DFT results

1. SiO2 layer on the 4H-SiC(11-20) surface, C atom (bonded to 1 C at 1.57 Å and 3 Si at 1.93 to 1.95 Å; 1.7 Å from the defect's centre; 3.9 Å into the 4H-SiC from the interface) at a Si vacancy (charge +1; spin moment 1 μB; 5.3 Å into the 4H-SiC from the interface) in a stack: HSE06 ΔSCF (remark: atoms' shifts narrowly missed their lab check; one small model of the interface; the mean of any spin-split line; atoms move off their sites) core-level C 1s binding-energy shift (relative to the same atom without the defect) 1.07 eV
2. 4H-carborundum, aluminum–magnesium complex (Al_Si–Mg_Si), 4H polytype, charge -1, spin 1, on the hexagonal site of Si and the quasi-cubic site of Si, about Cs symmetry, nucleus: C with 3 Si at 1.82 to 1.84 Å and 1 Mg at 2.08 Å, 3.4 Å from the atom with the most spin, mean of 2 alike: PBEsol on HSE06 geometries isotropic ¹³C hyperfine coupling a 4.42 MHz, axial ¹³C hyperfine coupling b (A∥ = a + 2b) 5.14 MHz, net spin on the atom (in its Voronoi cell) 0.118 electrons
3. interstitial H in a non-crystalline In-Sn-Zn mixed oxide (In:Sn:Zn = 4:1:1 by moles of metal), 150-atom sample no. 3, Fermi level at the conduction band minimum, against ½H2: DD-PBE0 (remark: a learned potential made the glass; not checked against measurements; includes a lasting rearrangement of the glass) formation energy at the most stable site (charge -1, as a hydroxyl beside two trapped electrons) 0.17 eV
4. β-Si3N4 (10-10) facet taken from the bare state to a loading of 3.0 adsorbed HBr per nm², 1.32 nm² cell: r²SCAN+rVV10 (remark: a rebuilt layer, which a real surface needn't reach) mean Bader charge (added H bonded to 1 N) 0.44 e, mean H-N bond length (added H bonded to 1 N) 1.016 Å
5. Rh(111) with a terrace Br coverage of 4.0 nm⁻², etch step *RhBr2 + *Br → RhBr3(g) (the Rh is an adatom, and takes Br from the terrace), 0.99 nm² cell: r²SCAN+rVV10 (remark: not checked against measurements; a higher saddle may lie on the way; r2SCAN+rVV10's magnetism here may be an artefact; the open-shell product is less sure; the saddle may be that of another motion) overall barrier (largest rise from any state to a later one, desorption included) 5.41 eV
6. cuprite (red copper oxide), zinc–vacancy complex (Zn_Cu–V_O), charge -1, atom: O with 3 Cu at 1.84 to 1.86 Å and 1 Zn at 2.01 Å, 2.0 Å from the defect: r²SCAN Bader charge of O (ground state) -1.13 e, change in the Bader charge of O (from the perfect crystal) -0.03 e
7. gas-phase abstraction Cu(P(CH3)3)Cp + H → Cu(P(CH2)(CH3)2)Cp + H2: transition-state theory with Eckart tunneling on r²SCAN-D4//ωB97X-D3(BJ) (remark: not checked against measurements) log10 of the rate constant in cm³ molecule⁻¹ s⁻¹ (100 °C, high-pressure limit) -10.9, log10 of the rate constant in cm³ molecule⁻¹ s⁻¹ (200 °C, high-pressure limit) -10.8, log10 of the rate constant in cm³ molecule⁻¹ s⁻¹ (300 °C, high-pressure limit) -10.7, log10 of the rate constant in cm³ molecule⁻¹ s⁻¹ (400 °C, high-pressure limit) -10.6
8. short-circuited Ru(0001)/HfO2(111)/Ru(0001) capacitor with a polar Pca2_1 film, 6 cation planes thick, hcp Ru strained to fit the film, abrupt single-domain model, polarization counted from cubic fluorite, with 1/2 O added and 1/2 H added for each outermost cation at its top interface, at the bottom electrode: LDA on r²SCAN+rVV10 geometries (remark: the same calculation in r2SCAN+rVV10 missed its lab check; includes any change in the interface's bonding) change in the electron barrier on polarization switching (pointing away from the electrode minus toward it) -0.16 eV